Calculated properties

crystal	space group	method	static k value
BaLuCuFeO5	P4mm	r2SCAN+U and HSE06	17.9